Simulation summary

With rev-vdW-DF2, we obtain for P* on Sc-terminated ScSi(010) (c < a < b setting, P coverage 1.7 nm⁻², lowest-energy site) a vertical offset of P above the highest atoms of the clean substrate of 1.40 Å, a distance from the phosphorus atom to its nearest silicon neighbor of 2.21 Å and a Bader effective charge of P of -1.50 e.